HgMg₄O₅ [P6₃/mmc] | r²SCAN+rVV10 | density 5.91 g/cm³ | energy above competing phases 22 meV/atom | cohesive energy 4.71 eV/atom
HfSnF8 [Cmmm] | DFT-r2SCAN | density 5.69 g/cm³ | energy above competing phases 65 meV/atom | cohesive energy 4.95 eV/atom